DFT results

We ran r2SCAN on HSE06 geometries on a S-for-O substitution in HZO in Pc (polar orthorhombic phase, Hf and Zr in alternate (001) planes, charge -1, spin 1/2, on the O site with 1 Hf and 2 Zr at a mean 2.11 Å, about C1 symmetry, nucleus: Zr with 7 O at 2.01 to 2.34 Å, 3.83 Å from the atom with the most spin) (remark: hardly checked against measurements for such a metal; much of the isotropic part may be the PAW potential's error; the isotropic part is numerically unsure by about 3 MHz; the orbital term is left out, and may be large; the isotropic part lacks core polarization; in a test radical the isotropic part was over 25% off the all-electron value) and found that its ⁹¹Zr isotropic hyperfine coupling constant is 5.11 MHz.

When a pair made of a C-for-O substitution and a C-for-O substitution in monoclinic zirconium dioxide in P2₁/c (charge -1, spin 1/2, on the O site with 4 Zr at a mean 2.21 Å and the O site with 3 Zr at a mean 2.09 Å, about C1 symmetry, nucleus: Zr with 6 O at 2.03 to 2.51 Å and 1 C at 2.26 Å, 2.26 Å from the atom with the most spin) is calculated with r2SCAN on HSE06 geometries (remark: hardly checked against measurements for such a metal; this charge is never the stable one; much of the isotropic part may be the PAW potential's error; the isotropic part is numerically unsure by about 3 MHz; the orbital term is left out, and may be large; the isotropic part lacks core polarization; in a test radical the isotropic part was over 25% off the all-electron value), the ⁹¹Zr isotropic hyperfine coupling constant is 25.8 MHz.